Calculated properties

ZIF built from Mg nodes and 2-CH3 linkers containing F in positions 4 and 5
functional: PBE-D4
bulk modulus B: 3.72 GPa
static dielectric constant: 2.04
diameter of the largest sphere that fits in the pores: 10.8 Å

Zn ZIF with 2-F linkers containing H at the 4,5-positions
functional: the DFT code (rVV10)
bulk modulus B: 5.92 GPa
mass per unit volume: 0.958 g/cm³

SiO2 zeolite TON with 10 bridging CF2 groups
functional: r2SCAN-D4
bulk modulus B: 50.6 GPa
binding energy Eb of adsorbed H2O: 32.3 kJ/mol